Computed values

We ran r²SCAN+rVV10 on C16H18FNO2 (C2) and found that its avg. Bader charge (C) is 0.13 e, its avg. Bader charge (H) is 0.13 e, its avg. Bader charge (O) is -1.29 e, its avg. Bader charge (N) is -1.20 e and its avg. Bader charge (F) is -0.69 e.